Simulation summary

According to DFT (r2SCAN), Ti4Ga5Al (P4/m) has a resistivity times mean free path along worst axis of 19.7 ×10⁻¹⁶ Ω m².
According to DFT (r2SCAN), LaRhPt (P-6m2) has a resistivity times mean free path along worst axis of 87.9 ×10⁻¹⁶ Ω m².
According to DFT (r2SCAN), tetragonal Ti$_2$Fe$_2$IrPdAl$_2$ (P$\bar{4}$m2) has a resistivity times mean free path along worst axis of 24.6 ×10⁻¹⁶ Ω m².
At the DFT (r2SCAN) level, monoclinic Mn$_2$Pd$_3$Al (P2/m) shows a resistivity times mean free path along worst axis of 27.7 ×10⁻¹⁶ Ω m².
At the DFT (r2SCAN) level, hexagonal Hf$_3$Zr$_2$Ga$_3$ (P6$_3$/mcm) shows a resistivity times mean free path along worst axis of 34.2 ×10⁻¹⁶ Ω m² and a spin polarisation of current of -9 %.
At the DFT (r2SCAN) level, ThHfCo2H6 (R-3m) shows a resistivity times mean free path along worst axis of 61.1 ×10⁻¹⁶ Ω m² and a spin polarisation of current of 100 %.
According to DFT (r2SCAN), CoFeCaSi2 (I-4m2, No. 119) has a resistivity times mean free path along worst axis of 32.1 ×10⁻¹⁶ Ω m².
At the DFT (r2SCAN) level, ZrRhPdPt (Pmmm) shows a resistivity times mean free path along worst axis of 12.7 ×10⁻¹⁶ Ω m².